Formula; Case; Theory; Remark; Initial-state O 1s core-level shift (CLS) from the mean O binding energy in the defect-free film [eV]; Initial-state O 1s core-level binding energy shift relative to the same atom in the defect-free structure [eV]
low-density amorphous InGaZnO4 (5.24 g/cm³); "O atom (bonded to 3 In; 3.49 Å from the defect) at interstitial H (charge -1; as H on metal; nearest metals Ga at 1.6 Å, Ga at 2.5 Å, In at 2.7 Å, Ga at 3.2 Å and Ga at 3.8 Å)"; r2SCAN; "not checked against measurements; a learned potential made the glass; usually not the lowest form at this charge; without the cell's charged background, about 0.2 eV higher per unit of positive charge; with the core hole its sign may differ"; 0.10; -0.03
a-InGaZnO (In:Ga:Zn = 4:1:1); "O atom (bonded to 2 In and 1 Ga; 3.32 Å from the defect) at interstitial H (charge +1; as a hydroxyl; nearest metals In at 2.6 Å, Zn at 2.6 Å, In at 2.7 Å, In at 2.8 Å and Ga at 3.2 Å)"; r2SCAN; "not checked against measurements; a learned potential made the glass; without the cell's charged background, about 0.2 eV higher per unit of positive charge; with the core hole its sign may differ"; 0.01; 0.06
a-InGaZnO (In:Ga:Zn = 1:3:2); "O atom (bonded to 2 In and 1 Ga; 3.45 Å from the defect) at an O vacancy holding two H (charge +2; as one H on metal and a hydroxyl; the missing O was bonded to 2 In and 1 Ga; nearest metals Ga at 1.9 Å, In at 2.1 Å, In at 2.2 Å, Ga at 3.2 Å and Ga at 3.2 Å)"; r2SCAN; "not checked against measurements; a learned potential made the glass; without the cell's charged background, about 0.2 eV higher per unit of positive charge; with the core hole its sign may differ"; -0.34; 0.30